MoSi [P4/nmm] by r²SCAN => lattice parameter along the a axis 3.183 Å, c 5.499 Å
Cd2HgS3 [P3m1], neutral Hg-on-Cd antisite (site 2 of 2), 24-atom cell by HSE06@PBE => calculated largest spacing between adjacent energy levels near the Fermi level 1.186 eV, calculated HOMO-LUMO gap 1.186 eV